HSE06 on r²SCAN geometries gives an O atom (bonded to 3 Ga; 3.58 Å from the defect) at an O vacancy (charge +2; the missing O was bonded to 1 In and 2 Ga; nearest metals In at 2.3 Å, Ga at 2.5 Å, Ga at 2.9 Å, Ga at 3.1 Å and Ga at 3.3 Å) in amorphous In-Ga oxide (In:Ga = 1:5) (remark: such values missed their lab check; a learned potential made the glass; includes a lasting rearrangement of the glass) a ¹⁷O C_Q of 5.79 MHz.